Formula  Symmetry  Case  experimental value  Theory  Result
C  R-3m  +2% biaxial strain in the (0001) plane, other dimensions held  -  GFN1-xTB (tight binding)  E(ε) − E(0) 30.23 meV per atom; average in-plane normal stress (+ tensile, − compressive) 26.77 GPa
α-B  R-3m  +3% uniaxial strain along [1-100], other dimensions held  unstrained B (phase not stated): band gap 1.5 eV (approximate)  PBE0@PBE  theoretical band gap 2.73 eV